Compound; Symmetry; System; Theory; Cell length a [Å]; Unit cell dimension b [Å]; Lattice constant c [Å]; Mass density [g/cm3]; Mean NN distance [Å]; Distance from magnesium to the closest atom in its first coordination shell [Å]
Ba2Mg2Sb3; C2/m; +0.5% uniaxial strain along [001]; HSE06; 18.23; 4.823; 13.57; 4.752; 3.054; 2.828